| formula | method | remark | result |
|---|---|---|---|
| Ca/BeTe(001) interface | r2SCAN with HSE06 band edges | this method failed a lab check: a barrier's change between two contacts on one III–V crystal; this method failed a lab check: a barrier's change between two nitrides or other such compounds on Si or Ge | electron barrier 0.865 eV; hole barrier 1.54 eV |
| cubic AgCl(100)/orthorhombic La₂TiO₅(100) interface | r2SCAN+rVV10 with HSE06 band edges | - | valence offset (film less substrate) 0.295 eV; conduction offset (film less substrate) -2.44 eV |